DFT results

* Sr2ZnMoO6 (I4/m): HSE06 hybrid DFT theoretical minimum direct band gap 3.91 eV, ρ_calc 5.80 g/cm3, decomposition energy (negative if stable) 26 meV atom⁻¹
* MnFeAl4 (Cmmm), no spin: r2SCAN meta-GGA formation enthalpy -0.1 eV/atom
* Sc6Bi5Te (C2/m): DFT (PBEsol) shear modulus of elasticity 35 GPa, E-modulus 90 GPa
* chalcopyrite CuGaS2 (I-42d), (110) surface: the study of adsorption in HSE06 (starting from r2SCAN's structures) HSE06 adsorption energy of CO -0.48 eV
* Y3ScO6 (R-3), (21-34) surface: band alignment (HSE06, as a correction to r2SCAN) (remark: about 0.3 eV more on a face of like energy) barrier height for electron injection from InP (HSE06) 4.20 eV
* La2ZnO4 (Pnma): r2SCAN meta-GGA formation enthalpy -3.1 eV/atom
* Zn3Te2Se (Cc): r2SCAN meta-GGA shear modulus of elasticity 27 GPa, E-modulus 69 GPa
* Ir3InGa2 (P-3m1): r2SCAN meta-GGA formation enthalpy -0.3 eV/atom
* Li2Mg6Al (011) surface (Fmmm): r2SCAN meta-GGA specific surface energy 0.8 J m-2
* Rb2CeO3 (C2/m): r2SCAN meta-GGA shear modulus of elasticity 28 GPa, E-modulus 74 GPa
* Ba5P2O2 (Ima2), N on the O site: the study of a defect (r2SCAN+rVV10, along one configuration coordinate) defect Huang-Rhys factor S 19.1, room-temperature linewidth of the acceptor emission band 0.37 eV
* Li2TeS3 (P2_1/c): r2SCAN meta-GGA electronic dielectric permittivity εel (r2SCAN meta-GGA) 7.47
* Sc6Os7Al16 (100) surface (Fm-3m): r2SCAN meta-GGA (remark: on the second side of (100), next to Os and Sc) energy of dissociatively adsorbed CH4 with adjacent fragments, using the r²SCAN functional -0.43 eV
* AcNi2 (Fd-3m): r2SCAN meta-GGA magnetization M 0.0 μB/atom
* Hf4CoN2 (Cmcm): r2SCAN meta-GGA shear modulus of elasticity 130 GPa, E-modulus 320 GPa
* Pd32P (Pm-3m), no spin: r2SCAN meta-GGA atomic volume 15 Å3/atom
* Ti2CP (P63/mmc): r2SCAN meta-GGA shear modulus of elasticity 124 GPa, E-modulus 307 GPa
* Ag6ZnGa (112) surface (P4/mmm): r2SCAN meta-GGA E_vac − EF 4.5 eV
* Fe7Re(PO4)8 (Pm): r2SCAN+U atomic volume 12 Å3/atom
* Ag2Ga2SeS3 (C2): HSE06 hybrid DFT theoretical bandgap energy 2.0 eV
* Li4PdCrO6 (C2): r2SCAN+rVV10 formation enthalpy -1.9 eV/atom
* Zn15BeO16 (Cm): r2SCANh ρ_calc 5.69 g/cm3, decomposition energy (negative if stable) 16 meV atom⁻¹
* LaNiBi2 (P4/nmm): r2SCAN meta-GGA formation enthalpy -0.6 eV/atom
* NdSI (R-3m): r2SCAN+rVV10 shear modulus of elasticity 11 GPa, E-modulus 29 GPa